Simulation summary

AgCu2SbSe4(110) surface (I-42m)
functional: r2SCAN
surface energy: 0.30 J/m²

CaBiO3(111) surface (P2_1/c)
functional: r2SCAN+rVV10
surface energy: 0.99 J/m²

Cs2HfTe3(111) surface (Cmcm)
functional: r2SCAN
surface energy: 0.19 J/m²

Ag2In2TeS3(101) surface (C2)
functional: r2SCAN+rVV10
surface energy: 0.52 J/m²

CaCd4Te5(101) surface (I-4m2)
functional: r2SCAN+rVV10
surface energy: 0.43 J/m²

YGa3(20-21) surface (P6_3/mmc)
functional: r2SCAN
surface energy: 1.03 J/m²

Sr2Sc2O5(131) surface (Cmce)
functional: r2SCAN
remark: perhaps lowered by a distortion
surface energy: 0.90 J/m²

Fe5B2(110) surface (C2/c)
functional: r2SCAN+rVV10
surface energy: 3.01 J/m²

InGaTe3 (Cc), (11-1) surface
functional: r2SCAN
remark: perhaps lowered by a distortion
surface energy: 0.38 J/m²

Hf5TiC5 (C2/m), (101) surface
functional: r2SCAN
surface energy: 1.82 J/m²

Ta4GeB(100) surface (P4/mcc)
functional: r2SCAN
surface energy: 2.67 J/m²

In5As3S3(121) surface (Pmm2)
functional: r2SCAN
surface energy: 0.53 J/m²

Hg2ZnSe3(33-1) surface (Cc)
functional: r2SCAN+rVV10
surface energy: 0.38 J/m²

AcGaO3 (Pm-3m), (110) surface
functional: r2SCAN
remark: may be polar
surface energy: 3.57 J/m²

wurtzite lithium chloride(20-21) surface
functional: r2SCAN
surface energy: 0.35 J/m²

Ho3Pd3Ga8(130) surface (Immm)
functional: r2SCAN
surface energy: 1.36 J/m²

Ag2HgGeSe2S2(110) surface (C2)
functional: r2SCAN+rVV10
surface energy: 0.43 J/m²

Ta2MnFe3(10-11) surface (P6_3/mmc)
functional: r2SCAN
surface energy: 2.92 J/m²

orthorhombic barium metaniobate(011) surface (C222_1)
functional: r2SCAN
surface energy: 0.95 J/m²

GdCo3ZnB(0001) surface (P6/mmm)
functional: r2SCAN
surface energy: 1.74 J/m²

CuRuO4 (Cmmm), (311) surface
functional: r2SCAN
surface energy: 0.64 J/m²

Rb2SnAs2(010) surface (Ibam)
functional: r2SCAN+rVV10
surface energy: 0.24 J/m²

Sr2TmNbO6 (Imm2), (100) surface
functional: r2SCAN
remark: perhaps lowered by a distortion
surface energy: 1.14 J/m²

Sc4CoPt(301) surface (I422)
functional: r2SCAN
surface energy: 1.46 J/m²

GaGeO3(100) surface (C2/c)
functional: r2SCAN
surface energy: 0.30 J/m²

Sc3AgS(203) surface (Pnma)
functional: r2SCAN
surface energy: 1.25 J/m²

bronze-phase titanium dioxide(110) surface
functional: r2SCAN
surface energy: 0.78 J/m²
experiment: TiO2 (rutile, P42/mnm): mean surface energy 2.2 J/m² (anhydrous surface)

Y2Ga(101) surface (Pnma)
functional: r2SCAN+rVV10
surface energy: 1.35 J/m²

YBiO4(111) surface (P2/c)
functional: r2SCAN
surface energy: 1.01 J/m²

beta-TaON (P21/c), (100) surface
functional: r2SCAN+rVV10
surface energy: 1.82 J/m²

VOs (Pm-3m), (111) surface
functional: r2SCAN
surface energy: 3.21 J/m²

HfTi2N(201) surface (C2/m)
functional: r2SCAN
surface energy: 2.08 J/m²